According to PET-OMAD-S (machine-learned potential), zinc-blende SiGe in F-43m has a volume of 21.2 Å³/atom.

At the DFT-PBE level, TiIrO₄ (titanium iridium oxide) in #65 shows a volume of 10.9 Å³/atom.

According to DFT (LDA), MnCrGe₂ (manganese chromium germanide) in #225 has a volume of 12.2 Å³/atom.

At the DFT-PBE level, La₂YNbO₇ (lanthanum yttrium niobium oxide) in #40 shows a volume of 14.5 Å³/atom.

At the r²SCAN+rVV10 level, MoWTe₄ (molybdenum tungsten telluride) in #12 shows a volume of 25.7 Å³/atom.

At the DFT-PBEsol level, InAl4P5 in R3m shows a volume of 21.4 Å³/atom.

According to DFT (r2SCAN), Pb2AlTaO6 in Fm-3m has a volume of 12.1 Å³/atom.

At the GFN1-xTB (tight binding) level, Si2SnGe in P-4m2 shows a volume of 24.9 Å³/atom.